Q: What does transition-state theory on r²SCAN+rVV10 give for the reaction Si-CH3 + CH3OH → Si-OCH3 + CH4 of one molecule with one Si-CH3 bond in hydrogenated amorphous silicon carbide (SiC:H) with 42% H (modelled as Si40C44H60) (at one 1.89 Å bond picked as typical, with the attacked Si bonded to 4 C, and the leaving C to 3 H and 1 Si at angles of 111°, 111° and 112° to the bond) (remark: not checked against measurements; the glass is a bond-switching model; no tunnelling or back reaction)?
A: The log10 of the frequency factor in s⁻¹ at 900 °C, zero-point term included is 13.7.

Q: What does transition-state theory on r²SCAN+rVV10 give for the reaction Ge-O + CH3OH → Ge-OCH3 + H-O of one molecule with one Ge-O bond in a-GeO2 (representative scissile bond of 1.76 Å, attacked Ge center 4-fold coordinated by O, departing O 2-fold by Ge with a bond angle of 126°) (remark: not checked against measurements; a learned potential made the glass; the attacked bond doesn't fully break; no tunnelling or back reaction)?
A: The log10 of the frequency factor in s⁻¹ at 25 °C, zero-point term included is 15.0, the log₁₀ of the elementary-step rate constant in s⁻¹ once the molecule has reached the bond, at 400 °C is 2.4, the log₁₀ of the pseudo-first-order rate constant per bond in s⁻¹, in equilibrium with gas at 1 bar and 400 °C is -2.4, the log10 of the frequency factor in s⁻¹ at 400 °C, zero-point term included is 13.8, the log₁₀ of the elementary-step rate constant in s⁻¹ once the molecule has reached the bond, at 900 °C is 6.9 and the log₁₀ of the pseudo-first-order rate constant per bond in s⁻¹, in equilibrium with gas at 1 bar and 900 °C is 0.2.

Q: What does transition-state theory on r²SCAN+rVV10 give for the reaction Si-O + H2 → Si-H + H-O of one molecule with one Si-O bond in a-Al2SiO5 (single site picked for low TS energy, d(Si–O) = 1.57 Å, attacked Si coordination 4 O, leaving O coordination 1 Si + 1 Al, ∠Si–O–Al = 147°) (remark: not checked against measurements; a learned potential made the glass; other bonds change too; the highest of 2 saddles; rough, as the saddle's unstable mode wasn't resolved; the attacked bond doesn't fully break; no tunnelling or back reaction)?
A: The log10 of the frequency factor in s⁻¹ at 25 °C, zero-point term included is 12.0, the log10 of the frequency factor in s⁻¹ at 400 °C, zero-point term included is 12.0 and the log10 of the frequency factor in s⁻¹ at 900 °C, zero-point term included is 11.8.

Q: What does transition-state theory on r²SCAN+rVV10 give for the reaction Si-H + NH3 → Si-NH2 + H2 of one molecule with one Si-H bond in silicon-rich hydrogenated amorphous silicon nitride (SiN:H) with 13% H (modelled as Si52N56H16) (at one 1.49 Å bond picked as typical, with the attacked Si bonded to 1 H, 2 N and 1 Si, and the leaving H to 1 Si) (remark: not checked against measurements; the glass is a bond-switching model; a higher saddle may lie on the way; no tunnelling or back reaction)?
A: The log10 of the frequency factor in s⁻¹ at 900 °C, zero-point term included is 13.7.

Task: estimate the transition-state theory on r²SCAN+rVV10 result for the reaction Si-O + CH3OH → Si-OCH3 + H-O of one molecule with one Si-O bond in methyl-terminated OSG (SiCOH) with Me/Si ≈ 0.33 (Si30C10O55H30 cell) (for a single site chosen for its low-energy product, bond length 1.63 Å, the Si under attack bound to 3 O and 1 C and the departing O to 2 Si at 151° to that bond) (remark: not checked against measurements; the glass is a bond-switching model; no tunnelling or back reaction).
Answer: log10 of the frequency factor in s⁻¹ at 900 °C, zero-point term included 13.5

Q: What does transition-state theory on r²SCAN+rVV10 give for the reaction Si-C + CH3OH → Si-OCH3 + H-C of one molecule with one Si-C bond in organosilicate glass (SiCOH) with CH2 as a quarter of its bridges (modelled as Si32C16O48H32) (at one 1.84 Å bond picked for a low product, with the attacked Si bonded to 3 O and 1 C, and the leaving C to 2 H and 2 Si at angles of 106°, 111° and 117° to the bond) (remark: not checked against measurements; the glass is a bond-switching model; no tunnelling or back reaction)?
A: The log10 of the frequency factor in s⁻¹ at 900 °C, zero-point term included is 11.7.